Computed values

crystal & space group & theory & m*$_{DOS}$,h (HSE06) [mₑ] \\
\hline
ordered In$_{0.5}$Ga$_{0.5}$Br$_2$ & #13 & HSE06 with spin-orbit coupling where it matters, at 300 K & 2.04 \\